First-principles data

MnCoSn4, (100)-oriented film, ≈10 Å thick, Sn → Pb substitution at the outermost Sn sites
functional: DFT-HSE06
remark: doubtful
electron work function: 3.80 eV